Compound, Symmetry, Case, Theory, Remark, Result
α-BaF6Zr, -, -, r²SCAN, -, specific heat capacity at constant volume cV (T = 298 K) 0.497 J/g·K
AuCuO4Y2, P-6m2, -, r²SCAN, -, one-dimensional r.m.s. amplitude of vibration of yttrium atoms at 298 K 0.091 Å; one-dimensional r.m.s. amplitude of vibration of copper atoms at 298 K 0.116 Å; one-dimensional r.m.s. amplitude of vibration of gold atoms at 298 K 0.103 Å; one-dimensional r.m.s. amplitude of vibration of oxygen atoms at 298 K 0.090 Å
ordered Mg0.5Zn0.5S, Cm, CB electrons, HSE06 + spin-orbit coupling, -, largest ratio of power factor to scattering time at 300 K 2.0 ×10¹⁰ W/(m K² s); largest ratio of power factor to scattering time at 600 K 5.5 ×10¹⁰ W/(m K² s); largest ratio of power factor to scattering time at 900 K 9.9 ×10¹⁰ W/(m K² s)
kyawthuite (BiO4Sb), C2/c, hole transport, r²SCAN + spin-orbit coupling, -, S at carrier concentration 1e+18 cm⁻³ and T = 600 K 757 μV/K; S at carrier concentration 1e+19 cm⁻³ and T = 600 K 558 μV/K; S at carrier concentration 1e+20 cm⁻³ and T = 600 K 362 μV/K; S at carrier concentration 1e+21 cm⁻³ and T = 600 K 180 μV/K
Zr5CSb3, P63/mcm, -, r²SCAN, -, centroid of the Zr-projected phonon DOS 161 cm-1; centroid of the C-projected phonon DOS 447 cm-1; centroid of the Sb-projected phonon DOS 140 cm-1
BaCa2Se4Sr, P2/m, -, r²SCAN+rVV10, -, average on-site force constant of Ba 90 N/m; average on-site force constant of Sr 72 N/m; average on-site force constant of Ca 69 N/m; average on-site force constant of Se 76 N/m
VSe, P63/mmc, at 300 K, r²SCAN, -, size of cubic forces relative to harmonic forces in per cent for classical thermal motion 18; 4ph percentage of the scattering rate of heat-carrying modes 10; off-diagonal contribution to lattice thermal conductivity in percent 1
NdOPZn, R-3m, at 300 kelvin, r²SCAN, -, phonon frequency at which cumulative κ_lat reaches 50% of the total 52 cm-1; phonon frequency at which cumulative κ_lat reaches 90% of the total 117 cm-1
Ti5CN4, Immm, -, r²SCAN, -, resistivity at 300 K with current parallel to a 18 μΩ cm; b-axis resistivity at 300 K 18 μΩ cm; ρc(300 K) 18 μΩ cm
La4MgMo2O12, P-1, -, HSE06, -, clamped-ion dielectric permittivity ε(∞) 4.44; refractive index (RI) 2.11; optical birefringence 0.059; sub-gap reflectivity R 0.127; optical polarizability 33.1 Å³ per formula unit
NiSc3Si3, C2/m, -, r²SCAN, without LO-TO splitting, highest phonon wavenumber at q = 0 (without LO–TO splitting) 391 cm-1
GeSnTb, Cmcm, -, r²SCAN, -, electron-phonon resistivity at 300 K 19.0 μΩ cm
KGaCl4, Pnna, -, r²SCAN+rVV10, -, phonon cutoff frequency 397 cm-1; maximum ωLO(Γ) 397 cm-1; phonon band center 161 cm-1; equivalent Debye temperature for the first phonon frequency moment 309 K; largest gap in the vibrational density of states (VDOS) 155 cm-1; zero-point energy (ZPE) 30.0 meV/atom
delta′-NTi2, -, at 300 kelvin, r²SCAN, -, median heat-carrier MFP 140 nm; median heat-carrier speed 4.2 km/s; median heat-carrier lifetime 25 ps
O6PtScTa, P4_2nm, -, r²SCAN, -, r.m.s. amplitude of thermal vibration of O along the c-axis at T = 298 K 0.067 Å; root-mean-square displacement of oxygen perpendicular to the c axis at 298 K 0.078 Å
CrLaS3, Pnma, -, r²SCAN, -, square root of the a-axis mean-square displacement of S at 298 K 0.080 Å; √⟨u_b²⟩ of S at 298 K 0.077 Å; r.m.s. amplitude of thermal vibration of S along the c-axis at T = 298 K 0.079 Å